Calculated properties

Calculations on Ca2V2Ni11Pd [I4/mmm] with r²SCAN yield a density of states within about 0.4 eV of the Fermi level of 0.840 states/eV per atom.
Calculations on Nb3WFe2 [P4/mmm] (spins alternating (100) planes) with MVS yield a density of states within about 0.4 eV of the Fermi level of 1.069 states/eV per atom and a largest spin moment on one atom of 2.444 μB.
With r²SCAN, we obtain for Y2ScNi9 [R-3m] a density of states within about 0.4 eV of the Fermi level of 0.812 states/eV per atom, a spin polarisation near the Fermi level of -31.73 % and a largest spin moment on one atom of 0.371 μB.
Calculations on ordered Ba0.5Sr0.5Ga3Al0.5In0.5 [Imm2] with GGA-PBEsol (remark: doubtful) yield a density of states within about 0.4 eV of the Fermi level of 0.303 states/eV per atom.
Calculations on Ta8Ru3Zn [P4/mmm] with r²SCAN+SOC yield a density of states within about 0.4 eV of the Fermi level of 0.719 states/eV per atom.
With TASK, we obtain for Mn3Al2B2 [Cmmm] (no spin) a density of states within about 0.4 eV of the Fermi level of 0.752 states/eV per atom.
Calculations on CoNi7B4 [Amm2] (+2% uniaxial strain along [001]) with r²SCAN yield a density of states within about 0.4 eV of the Fermi level of 0.634 states/eV per atom, a spin polarisation near the Fermi level of -9.61 % and a largest spin moment on one atom of 1.184 μB.
With r²SCAN, we obtain for MnFe4Pt3Ni4 [Pmmm] a density of states within about 0.4 eV of the Fermi level of 0.605 states/eV per atom, a spin polarisation near the Fermi level of -50.20 %, a shear modulus (Hill average) of 88.02 GPa, a Young's modulus (Hill average) of 229.5 GPa, a largest spin moment on one atom of 3.914 μB and a Poisson's ratio (Hill average) of 0.304.
Calculations on Au7Ag2In2 [C2/m] (+1% uniaxial strain along [001]) with GGA-PBEsol yield a density of states within about 0.4 eV of the Fermi level of 0.307 states/eV per atom.
With GGA-PBEsol, we obtain for Hf2V2SiGe [Fmm2] a density of states within about 0.4 eV of the Fermi level of 0.575 states/eV per atom and an energy relative to the Cmcm order of -2.487 meV/atom.
With GGA-PBEsol, we obtain for Ba6Zn2HgIn3 [Immm] (+6.75% shear strain between [010] and [100]) a density of states within about 0.4 eV of the Fermi level of 0.727 states/eV per atom, an energy relative to the unstrained cell of 10.96 meV/atom and a shear stress of 1.481 GPa.
With GGA-PBEsol, we obtain for MgNi8 [I4/mmm] (spins ferromagnetic) a density of states within about 0.4 eV of the Fermi level of 1.542 states/eV per atom, a spin polarisation near the Fermi level of -48.32 % and a largest spin moment on one atom of 0.492 μB.
Calculations on ScPd [Cmmm] with DFT-LDA yield a density of states within about 0.4 eV of the Fermi level of 0.717 states/eV per atom.
Calculations on FeRh2In [P4/mmm] (spins parallel) with DFT-LDA yield a density of states within about 0.4 eV of the Fermi level of 0.915 states/eV per atom, a spin polarisation near the Fermi level of -63.63 % and a largest spin moment on one atom of 3.199 μB.
Calculations on Co2NiPd2Al5 [P-1] with r²SCAN yield a density of states within about 0.4 eV of the Fermi level of 0.524 states/eV per atom.
With GGA-PBEsol, we obtain for TiNb3Co7Cu [R3m] a density of states within about 0.4 eV of the Fermi level of 1.428 states/eV per atom.